Calculated properties

## InSc2F7 in Cmmm, neutral V_F center (site 1 of 3), supercell size: 30 atoms
DFT (PBEsol) results
net spin moment of the cell: 1 μB
largest spin moment on one atom: 0.128 μB

## silver aluminium diselenide in P-4m2, Sn_Al center, site fraction 1/8
DFT (r2SCAN) results
net spin moment of the cell: 0.995 μB
largest spin moment on one atom: 0.156 μB

## MnPdO4 in P21/c, Pt substituting for Pd, 1 in 6
MS1 results
net spin moment of the cell: 0.000 μB
largest spin moment on one atom: 2.634 μB

## chalcopyrite magnesium silicon diphosphide in I-42d, Pd_Si center, site fraction 1/16
DFT (LDA) results
remark: doubtful: the moment doesn't fit the electron count, so bands are partly filled on this k-mesh
net spin moment of the cell: 1.498 μB
largest spin moment on one atom: 0.318 μB

## Ta2ZrMgO8 in P2, neutral Mg_Ta center (site 2 of 2), supercell size: 24 atoms
AK13 results
net spin moment of the cell: 3 μB
largest spin moment on one atom: 0.719 μB

## IrBaNaH6 in F-43m, Cd_Ir center, site fraction 1/4
BLYP results
net spin moment of the cell: 1 μB
largest spin moment on one atom: 0.133 μB

## Rb2As2SSe3 in P1, Sn substituting for As (site 1 of 2), 1 in 8
r2SCAN+rVV10 results
net spin moment of the cell: 1 μB
largest spin moment on one atom: 0.169 μB

## Ge4HfSnO8 in P2/m, neutral Ge vacancy (site 2 of 2), 42-atom cell
DFT (PBEsol) results
remark: doubtful: the moment doesn't fit the electron count, so bands are partly filled on this k-mesh
net spin moment of the cell: 1 μB
largest spin moment on one atom: 0.071 μB

## NbLaBa2O6 in C2/m, Pb_Nb center, site fraction 1/4
DFT (PBEsol) results
net spin moment of the cell: 1 μB
largest spin moment on one atom: 0.118 μB

## tetragonal calcium dichloride, Y_Ca center, site fraction 1/8
vdW-DF results
net spin moment of the cell: 1 μB
largest spin moment on one atom: 0.690 μB

## zinc aluminate spinel in Fd-3m, Co_Zn center, site fraction 1/4
r2SCAN+rVV10 results
net spin moment of the cell: 3 μB
largest spin moment on one atom: 2.523 μB

## RuLa2BaO6 in R-3, neutral Ba_La center, supercell size: 40 atoms
DFT (PBEsol) results
net spin moment of the cell: 9 μB
largest spin moment on one atom: 1.549 μB

## AlInZnTe4 in I-4, Hf_In center, site fraction 1/5
GAM results
net spin moment of the cell: 0.922 μB
largest spin moment on one atom: 0.518 μB

## CuAu2Pd5 in Pbam, Ni_Pd center (site 3 of 3), site fraction 1/20
DFT (r2SCAN) results
remark: doubtful
net spin moment of the cell: 1.717 μB

## H2MoO3Cl2 in Pmn2_1, Ta_Mo center, site fraction 1/4
DFT (LDA) results
net spin moment of the cell: 1 μB
largest spin moment on one atom: 0.574 μB

## Cu3Au-type Pt3Mn, Al_Pt center, site fraction 1/24
HSE12 results
remark: doubtful
net spin moment of the cell: 39.66 μB

## Rb3OI in P6_3/mmc, neutral V_O center, supercell size: 30 atoms
LAK results
remark: doubtful
net spin moment of the cell: 0.266 μB
largest spin moment on one atom: 0.010 μB

## Bi2Ca2Se5 in P-3m1, Mg_Bi center, site fraction 1/8
N12-SX results
remark: doubtful
net spin moment of the cell: 0.500 μB
largest spin moment on one atom: 0.062 μB

## LaFBrI in R3m, S_I center, site fraction 1/7
r2SCAN+D3(BJ) results
net spin moment of the cell: 1 μB
largest spin moment on one atom: 0.712 μB

## Cd4SSeTe2 in I-42m, As_Se center, site fraction 1/4
TPSS results
net spin moment of the cell: 0.975 μB
largest spin moment on one atom: 0.224 μB

## Cd6Mg2S3Se5 in Cm, Sb_Mg center (site 1 of 2), site fraction 1/4
r2SCAN+D3(BJ)-ATM results
net spin moment of the cell: 0.904 μB
largest spin moment on one atom: 0.321 μB

## monoclinic tungstia in P2_1/c, Ti_W center (site 2 of 2), site fraction 1/8
DFT (r2SCAN) results
remark: doubtful
net spin moment of the cell: 2 μB

## CoCa5O6 in C2/m, neutral H_i center, supercell size: 36 atoms
DFT (r2SCAN) results
net spin moment of the cell: 8 μB
largest spin moment on one atom: 2.662 μB

## TaAgRb2S4 in P-1, P_S center, site fraction 1/16
DFT (r2SCAN) results
net spin moment of the cell: 1 μB
largest spin moment on one atom: 0.397 μB

## GaSnF5 in C2/c, Au_Sn center, site fraction 1/4
AM05 results
net spin moment of the cell: 1 μB
largest spin moment on one atom: 0.505 μB

## SnGe12Si3 in Pm, In substituting for Ge (site 12 of 12), 1 in 24
DFT (r2SCAN) results
remark: doubtful
net spin moment of the cell: 0.097 μB
largest spin moment on one atom: 0.007 μB

## YSrF5 in C2/c, Ti_Y center, site fraction 1/4
r2SCAN+rVV10 results
net spin moment of the cell: 1 μB
largest spin moment on one atom: 0.821 μB

## PtRb2Te2 in C2/m, Li_Pt center, site fraction 1/7
r2SCAN+rVV10 results
remark: doubtful
net spin moment of the cell: 1 μB

## Ba3SrTa2O9 in P-3m1, Re substituting for Ta, 1 in 4
AM05 results
net spin moment of the cell: 2 μB
largest spin moment on one atom: 1.354 μB

## Mo3WSe8 in P-6m2, P_Se center (site 3 of 4), 12.5% P substitution
r2SCAN+D3(BJ)-ATM results
remark: doubtful
net spin moment of the cell: 0.209 μB
largest spin moment on one atom: 0.069 μB

## AlGa7AsSb7 in R3m, neutral Al_Sb center (site 7 of 7), supercell size: 48 atoms
DFT (LDA) results
remark: doubtful: the moment doesn't fit the electron count, so bands are partly filled on this k-mesh
net spin moment of the cell: 0.655 μB
largest spin moment on one atom: 0.098 μB

## Ga4BaO7 in Pmn2_1, Cd_Ga center (site 1 of 2), site fraction 1/16
AM05 results
net spin moment of the cell: 1 μB
largest spin moment on one atom: 0.585 μB